KFeIO₆ (P312) | r²SCAN | energy above the convex hull 5 meV per atom
Ba-Sr-Ag compound Ba₃Sr₄Ag₂ (C2/m) | r²SCAN | principal component of the electric field gradient at the silver site 5.06 ×10²¹ V/m² | EFG asymmetry parameter η at the Ag site 0.14